Computed values

Q: What does the learned potential PET-MAD (on structures that it relaxed and DFT didn't) give for TlY2CuSe4 in R3m (ion: Cu, by: vacancy)?
A: The vacancy-mediated Cu migration barrier (MLIP) is 0.47 eV.